Computed values

| formula | symmetry | theory | remark | result |
|---|---|---|---|---|
| Mo3Ge2Si4 | Fmm2 | MACE-MPA-0 (machine-learned potential) | without LO-TO splitting | maximum zone-center phonon frequency (no LO-TO splitting) 366 cm-1 |
| BaZnPF | P4/nmm | LAK | - | formation energy -2.15 eV/atom |
| TiSSe | P3m1 | r²SCAN+rVV10 | - | DOS within ~0.4 eV of EF 0.262 states/eV per atom |
| ordered PbSe0.5Te0.5 | Cm | r2SCAN | - | density 7.967 g/cc; mean nearest-neighbour distance 3.050 angstrom; unit-cell parameter a 14.94 angstrom; unit-cell parameter b 4.493 angstrom; lattice constant c 12.83 angstrom; ∠(a, c) of the conventional cell 115.6 degrees |